We ran PBEsol on Ra2SrCaBr8 (C2/m) (+1% uniaxial strain along [010]) and found that its calculated VBM–CBM gap is 3.94 eV.
We ran HSE06 on SrLi2SiSSe3 (#8) and found that its calculated VBM–CBM gap is 3.01 eV.
When Cu2CrScO4 (#12) is calculated with HSEsol, the calculated VBM–CBM gap is 3.34 eV.
When CsK2Cu3As2 (R-3m) is calculated with r2SCAN+rVV10, the calculated VBM–CBM gap is 1.19 eV.
We ran HSE06 on Sc2S2Te (Immm) (+4.5% biaxial strain in the (100) plane) and found that its calculated VBM–CBM gap is 1.41 eV.
We ran rev-vdW-DF2 on In2B3P3As2 (R3m) and found that its calculated VBM–CBM gap is 0.00 eV.
We ran HSE06 on Y3GeTe2 (#12) and found that its calculated VBM–CBM gap is 0.00 eV.
We ran TASK on Cu2TeF6 (#162) and found that its calculated VBM–CBM gap is 1.42 eV.
When In4SnO8 (#12) is calculated with vdW-DF-C09, the calculated VBM–CBM gap is 1.02 eV.
When PdSnSeS2 (C2/m) is calculated with revTPSS, the calculated VBM–CBM gap is 0.94 eV.
We ran HSE06 on Zn2Hg4Se3S3 (#1) (cell parameters taken from Cd2Hg4Se3S3) and found that its calculated VBM–CBM gap is 0.65 eV.
We ran DSH on spinel cadmium aluminate and found that its calculated VBM–CBM gap is 5.98 eV.